Simulation summary

Compound, Space group, System, experiment, Theory, Remark, Conduction band minimum below the vacuum level [eV]
CdI2-type hafnium diselenide, -, "two-dimensional structure, 3 layers", -, PBE, -, 5.05
AgGaSbCl(11-20) surface, R3m, 4.4 Å film, -, PBE, -, 3.43
ordered GaSe0.5S0.5, -, "neutral Se antisite on the S site in a sheet, 48-atom cell", -, PBE, -, 3.72
ZrTiO4, I-4m2, "(100) surface, 7.7 Å film", -, HSE06, -, 3.10
MoSeTe, -, sheet, -, PW91, doubtful, 4.32
zinc germanium nitride(010) surface, P2_1/c, 12.7 Å film, -, PBEsol, -, 4.43
chalcopyrite In0.5Ga0.5P(110) surface, -, 6.0 Å film, -, PBEsol, -, 4.79
geikielite (magnesium titanate), R-3, "(0001) surface plane, 9.2 Å film", -, PBEsol, -, 2.34
rutile tin dioxide(100) surface, P4_2/mnm, 11.9 Å film, SnO2 (P42/mnm): electron affinity 4.8 eV, LDA, -, 6.91
TiSiC2, P63mc, "(11-20) surface, 8.1 Å film", -, PBEsol, -, 3.72
wurtzite CuCl, P63mc, "(10-10) surface, 12.9 Å film", -, PBEsol, -, 4.25
β-stannous fluoride(001) surface, P2_12_12_1, 12.3 Å film, -, PBEsol, -, 2.25
ordered AlTe0.5Se0.5, -, "Sb substituting for Se in a sheet, 1 in 9", -, PBE0@PBE, doubtful, 4.42
LuYO3, P3m1, "(11-20) surface, 5.4 Å film", -, PBEsol, -, 1.63
lead fluoride(111) surface, Fm-3m, 6.8 Å film, -, PBEsol, -, 2.04
SrCaSi (strontium calcium silicide), Pnma, "(010) surface plane, 9.8 Å film", -, LDA, -, 2.78